Simulation summary

## 4H polytype of SiC (P6₃mc) in which tin occupies 1.56% of the silicon sites (7.6×10²⁰ dopants per cm³), periodic neutral impurity centers of 3m symmetry, hexagonal site with a first shell of 4 C, pristine r2SCAN lattice vectors, non-SOC calculation
r²SCAN results
remark: not checked against measurements; another form is close in energy, and other methods may prefer it
number of free carriers each dopant contributes to the host bands: 0.00

## Al(N(CH3)2)2F adsorbed on Al-terminated RuAl(100)
RPBE//rev-vdW-DF2 results
remark: the same calculation in rev-vdW-DF2 missed its lab check on binding energies
harmonic free energy of adsorption at 10 Pa and 200 °C: -0.32 eV
harmonic free energy of adsorption at 10 Pa and 300 °C: 0.01 eV
harmonic free energy of adsorption at 10 Pa and 400 °C: 0.34 eV

## isolated Na⁰–Ta⁰ atom pair, lowest-energy spin-unrestricted solution found
scalar-relativistic Hartree-Fock results
remark: unlike r2SCAN's
2M_S at R = 1.1 Å: 4

## Si(110) with H termination away from the reaction site, reaction Si3H8(g) → SiH(SiH3)2* + H* (dissociative adsorption) at two bonded surface atoms (bare Si and bare Si), surface cell area 1.25 nm²
r2SCAN+rVV10 results
remark: this method missed its lab check on barriers
forward reaction barrier from the adsorbed state: 0.37 eV
energy of the transition state above the separated reactants: -0.26 eV
energy barrier of the reverse step: 2.32 eV
overall reaction barrier, maximum energy rise from any state to a subsequent state: 0.37 eV